Calculated properties

## reaction Mo(CH2CHCH2)Cp(CO)2* → Mo(CH2CHCH2)Cp(CO)* + CO* on Mo(111)
harmonic transition-state theory on RPBE//rev-vdW-DF2 results
log10 k$_{fwd}$ (s⁻¹) at 200 °C: 6.8
log10 k$_{fwd}$ (s⁻¹) at 300 °C: 8.0
log10 k$_{fwd}$ (s⁻¹) at 400 °C: 8.8
reactive sticking coefficient at 300 °C (log10): 0.0

## reaction Ir(C2H4)2(Cp)* + O* → Ir(cyclo[CCHCHCHCH])(C2H4)2* + OH* on Ir(211) precovered with 7.7 O per nm², 1.82 nm² of surface per periodic cell
harmonic transition-state theory on RPBE//rev-vdW-DF2 results
remark: the barrier may be too high, as the path starts above the reactants' lowest state; may be too fast, as any rise to the separated fragments isn't counted
log10 of the forward rate constant in s⁻¹ at 200 °C, per site at unit coverages: -0.4
log10 of the forward rate constant in s⁻¹ at 300 °C, per site at unit coverages: 1.9
log10 of the forward rate constant in s⁻¹ at 400 °C, per site at unit coverages: 3.6

## Al(CH$_2$CHCH$_2$)* dissociation to Al* + CH$_2$CHCH$_2$* on the Al-terminated (100) surface of NiAl
harmonic transition-state theory on RPBE//rev-vdW-DF2 results
remark: the saddle has no imaginary mode on a rigid slab; the barrier may be too low, as DFT didn't follow the whole path
log10 k$_{fwd}$ (s⁻¹) at 200 °C: 13.0
log10 k$_{fwd}$ (s⁻¹) at 300 °C: 13.1
log10 k$_{fwd}$ (s⁻¹) at 400 °C: 13.1
log10 of the backward rate constant in site⁻¹ s⁻¹ at 300 °C and unit coverages: 4.8

## *CHC(O)CHC(O)O + *O → *CC(O)CHC(O)O + *OH on Rh(100)
harmonic transition-state theory on r2SCAN+rVV10//rev-vdW-DF2 results
remark: the same calculation in rev-vdW-DF2 missed its lab check on barriers
log10 of the forward rate constant in s⁻¹ at 200 °C, per site at unit coverages: 1.2
log10 of the forward rate constant in s⁻¹ at 300 °C, per site at unit coverages: 3.2
log10 of the forward rate constant in s⁻¹ at 400 °C, per site at unit coverages: 4.6
log10 of the backward rate constant in site⁻¹ s⁻¹ at 300 °C and unit coverages: 2.7